Calculated properties

An ordered alloy with Hf substituting for 1 of 16 W atoms in W (Im-3m, No. 229) (neutral W$_{15}$Hf supercell, space group Pm-3m) was studied in GGA-PBEsol, where its lattice constant a$_{avg}$ expressed for the parent unit cell equals 3.167 Å.
Within GGA-PBEsol, an ordered alloy with Pt substituting for 1 of 16 Cu atoms in Cu (Fm-3m, No. 225) (Cu$_{15}$Pt (charge state 0, space group Im-3m)) is found to have a lattice constant a$_{avg}$ expressed for the parent unit cell of 3.591 Å.
Within r²SCAN, an ordered alloy with Si on 1 of 8 P sites in InP (F-43m) (neutral In8P7Si cell of symmetry F-43m) is found to have a lattice constant a$_{avg}$ expressed for the parent unit cell of 5.925 Å.
Within r²SCAN, an ordered alloy with Cr on 1 of 16 Ru sites in Ru (P63/mmc) (neutral Ru15Cr cell of symmetry P-6m2) is found to have a lattice constant a$_{avg}$ expressed for the parent unit cell of 2.698 Å, an average lattice constant ⟨c⟩ in terms of the host cell of 4.265 Å and a μ(Cr) of 2.02 μB.
Within r²SCAN, an ordered alloy with Ge on 1 of 8 Ga sites in GaN (P63mc) (wurtzite structure, neutral Ga7GeN8 cell of symmetry P3m1) is found to have a lattice constant a$_{avg}$ expressed for the parent unit cell of 3.206 Å and an average lattice constant ⟨c⟩ in terms of the host cell of 5.245 Å.
Within r²SCAN, an ordered alloy with Bi substituting for 1 of 8 As atoms in GaAs (F-43m, No. 216) (F-43m Ga$_{8}$As$_{7}$Bi simulation cell, zero net charge) is found to have a lattice constant a$_{avg}$ expressed for the parent unit cell of 5.756 Å.